Q: What does r²SCAN+rVV10 give for Lu-doped layered hexagonal GaN (33.3% of cation sites, layers held flat) (pinned to the wurtzite polymorph's (0001) surface mesh, biaxial in-plane strain of +3%, cation disorder from a single Ga32Lu16N48 SQS) (remark: not checked against measurements)?
A: The a-axis length is 3.459 angstrom and the c-axis length is 4.768 angstrom.

As measured, VC (Fm-3m) has a = 4.136 Å (rock salt).
Task: estimate the RPBE result for vanadium carbide (Fm-3m).
Answer: unit cell dimension a 4.179 angstrom

Q: What does LDA give for polar orthorhombic (Pca21) Hf0.25Zr0.75O2 with Al on 12.5% of the cation sites and compensating vacancies on 3.12% of the O sites (σ = 0, single SQS configuration, Zr21Hf7Al4O62) (remark: not checked against measurements; a more distorted form of the stress-free polar phase is lower)?
A: The a-axis length is 5.168 angstrom, the unit-cell dimension along the b axis is 4.975 angstrom and the c-axis length is 5.014 angstrom.

Q: What does PBEsol give for anatase TiO2 with 1 P for Ti and 1 N for O in 16 formula units (lowest arrangement found, stress-free, space group P1, the ideal anatase cell's axes a ≤ b) (remark: not checked against measurements)?
A: The unit-cell dimension a is 3.737 angstrom, the length of lattice vector b is 3.793 angstrom, the cell length c is 9.634 angstrom, the Vf.u. is 34.14 Å^3 and the maximum deviation from 90° of the angles between lattice vectors is 0.2 deg.

Q: What does LDA give for polar orthorhombic (Pca21) HfO2 with Lu on 6.25% of the cation sites and compensating vacancies on 1.56% of the O sites ((111) epitaxial film, +2% biaxial strain, alloy modeled by one Hf30Lu2O63 SQS) (remark: not checked against measurements)?
A: The a-axis length is 5.227 angstrom, the unit-cell dimension along the b axis is 5.028 angstrom and the c-axis length is 5.057 angstrom.

Q: What does LDA give for perovskite SrHfO3 with 1 Zn for Hf and 2 Ta for Hf in 8 formula units (lowest arrangement found, stress-free, space group P-1, pseudocubic axes a ≤ b ≤ c) (remark: not checked against measurements)?
A: The unit-cell dimension a is 3.996 angstrom, the length of lattice vector b is 4.009 angstrom, the cell length c is 4.017 angstrom, the Vf.u. is 64.35 Å^3, the average inter-octahedral bond angle at the shared anions is 157.4 deg and the maximum deviation from 90° of the angles between lattice vectors is 0.3 deg.

Q: What does PBEsol give for Ba5Sn4O13 in the Ruddlesden-Popper structure (zero-stress I4/mmm geometry, axes as in the high-symmetry RP parent cell, a ≤ b) (remark: its symmetry isn't settled)?
A: The unit-cell dimension a is 4.132 angstrom, the length of lattice vector b is 4.132 angstrom, the cell length c is 37.882 angstrom and the Vf.u. is 323.32 Å^3.

In experiments on BeSe (F-43m), a = 5.139 Å (sphalerite, 298 K).
Task: estimate the RPBE result for beryllium selenide (F-43m).
Answer: unit cell dimension a 5.227 angstrom

Task: estimate the r²SCAN+rVV10 result for rock-salt ZnO co-doped with 8.33 at.% Na and 8.33 at.% Al (cation basis) (σ = 0, single SQS configuration, Zn40Na4Al4O48) (remark: not checked against measurements).
Answer: a-axis length 4.250 angstrom

Task: estimate the PBEsol result for perovskite SrZrO3 with 1 Zr replaced by Ce in a supercell of 8 formula units (fully relaxed, P-1, pseudocubic setting, a ≤ b ≤ c) (remark: not checked against measurements).
Answer: unit-cell dimension a 4.106 angstrom, length of lattice vector b 4.115 angstrom, cell length c 4.118 angstrom, Vf.u. 69.57 Å^3, average inter-octahedral bond angle at the shared anions 153.5 deg and maximum deviation from 90° of the angles between lattice vectors 0.7 deg

Task: estimate the LDA result for perovskite KTaO3 with 6 K replaced by Na in a supercell of 8 formula units (stress-free crystal modeled by one SQS with P42mc symmetry, pseudocubic lattice constants a ≤ b ≤ c) (remark: not checked against measurements).
Answer: unit-cell dimension a 3.879 angstrom, length of lattice vector b 3.888 angstrom, cell length c 3.888 angstrom and Vf.u. 58.62 Å^3

Task: estimate the r²SCAN+rVV10 result for polar orthorhombic (Pca21) ZrO2 with Mg on 3.12% of the cation sites, compensating vacancies on 1.56% of the O sites and uncompensated vacancies on 3.12% of the O sites (stress-free, one quasi-random Zr31MgO61 cell) (remark: not checked against measurements).
Answer: a-axis length 5.241 angstrom, unit-cell dimension along the b axis 5.058 angstrom and c-axis length 5.083 angstrom